DFT results

tetragonal Rb2SrSnS4 (I-42m, no. 121) was studied in PBEsol+D3, where its ΔH_f equals -1.43 eV per atom. Ga2TeSSe (Cc) was studied in revTPSS (remark: doubtful: it includes the strain energy of another functional's geometry), where its excess enthalpy over a mechanical mixture of I41md Ga2S2Se and I41md Ga2Te2Se equals -3.644 meV atom⁻¹. monoclinic Y5InN6 (P2/m, no. 10) ((010) biaxial strain, ε = +0.8%) was studied in PET-OMat-S (machine-learned potential), where its E_strain equals 1.719 meV atom⁻¹ and its avg. in-plane stress (+ = tension) equals 2.440 GPa. Cd3Mg3S2Se4 (P-3m1) was studied in GGA-PBEsol, where its B_0 equals 72 GPa. Within GGA-PBEsol, tetragonal Fr2CsH3 (I4/mmm, no. 139) is found to have a static dielectric constant ε_0 of 11.3. Within PET-MAD-S 1.6 (machine-learned potential), Co2SbAsS2 (P21) is found to have a volume of 15.5 A^3/atom. Within PBEsol+SOC, BaSrAg2P2 (P-3m1) (-2.4% biaxial strain in the (0001) plane) (remark: without LO-TO splitting) is found to have a highest-frequency Γ mode without LO–TO splitting of 274 1/cm. cubic ZrAgZn2 (Fm-3m, no. 225) was studied in HSE, where its B_0 equals 105 GPa. Within GGA-PBEsol, Sr3BaS4 (P4/mmm) is found to have a B_0 of 51 GPa. Within DFT-LDA, tetragonal ordered Mg0.5Zn0.5Te (P-4m2, no. 115) ((1+1) SL) is found to have a volume of 29.4 A^3/atom. Within MS0, YZrGe (P4/nmm) is found to have a volume of 23.2 A^3/atom. InAl4Sb5 (I-4m2) was studied in r²SCAN (remark: without LO-TO splitting), where its highest-frequency Γ mode without LO–TO splitting equals 335 1/cm.